Compound & Symmetry & System & Theory & Result \\
\hline
Al₂Cu₂SeS₃ & #5 & face: (3 0 1) & r²SCAN & share of the equilibrium shape on {301} 0.0 % \\
In₂Ba₃O₆ & #139 & ion: Li, by: interstitial, directions: 1 & HSE06 (on a learned potential's structures, which DFT didn't relax again where its forces were small, with any size correction from that potential's own relaxations, and in HSE06's lattice) & migration barrier for interstitial Li along the easiest path, by HSE06 0.879 eV \\
GaPt₃Sc₄ & #166 & - & r²SCAN & net magnetic moment 0.00 μB/atom \\
Bi₂Pd₂Ba(100) surface & #11 & - & r²SCAN & surface energy 0.60 J/m2 \\